[WC] PbCd4Se5 (Imm2), ε_biax = +1.5% in the (010) plane, all other strains zero: average electron effective mass = 0.69 mₑ
[PW91] NaScZr2O6 (I-42m) (remark: doubtful): average electron effective mass = 2.14 mₑ
[optB86b-vdW] LaYAl2O6 (I-42m), -3% biaxial strain in the (001) plane, other dimensions held: average electron effective mass = 0.64 mₑ
[GFN1-xTB (tight binding)] ordered WS0.25Se1.75 (P3m1), (0001)-plane biaxial strain: +2.4%: average electron effective mass = 0.61 mₑ